Calculated properties

Formula & Space group & Case & Functional & Result \\
\hline
Y2GeSiO7 & Cm & -0.5% uniaxial strain along [001] & RPBE & calculated E$_{g}$^dir 4.582 eV \\
orthorhombic W$_{2}$MoSi$_{6}$ & C222 & - & PET-OMat-S (machine-learned potential) & lowest optical phonon frequency at Γ (imaginary shown as negative) 141.1 cm-1 \\
orthorhombic NbWAl$_{6}$ & Cmmm & - & WC+SOC & mean density of states in a window of roughly ±0.2 eV centred on E$_{F}$ 0.395 states/eV per atom \\
trigonal HfMoC & P3m1 & - & GGA-PBEsol & lattice constant a 3.104 Å; unit cell dimension c 4.959 Å; mass density 11.49 g/cc; mean nearest-neighbour distance 2.167 Å \\